Simulation summary

Formula  Space group  System  Functional  Density of states N(E) averaged over approximately EF ± 0.4 eV [states/eV per atom]
IrCuAl2  Fm-3m, No. 225  aluminum-site lead (PbAl), substituted fraction x = 1/16  SG4  0.380
LaPd7  Fm-3m, No. 225  neutral lanthanum interstitial (La_i), 32-atom supercell  PBEsol  0.649